DFT results

Crystal, Case, Method, Remark, "Reorganization energy in charge state +1, from the optimized geometry of charge state 0 [eV]", Dimensionless Huang–Rhys coupling constant S for the defect relaxing in charge state +1 from its charge 0 geometry, Effective vibrational quantum ħΩ at charge +1 along the generalized coordinate Q between charge states +1 and 0 [meV], "Reorganization energy in charge state 0, from the optimized geometry of charge state +1 [eV]", Dimensionless Huang–Rhys coupling constant S for the defect relaxing in charge state 0 from its charge +1 geometry, Effective vibrational quantum ħΩ at charge 0 along the generalized coordinate Q between charge states +1 and 0 [meV]
Si (silicon), "Os interstitial (Os_i), spin-polarized, total moment 1 μB at charge state +1 and 2 μB at charge state 0", HISS, such values missed their lab check, 0.03, 1.3, 22, 0.03, 1.3, 22